Computed values

* PdPtGe4 in Pnc2, No. 30: DFT-r2SCAN DOS(E_F) (with SOC) 0.25 per eV per atom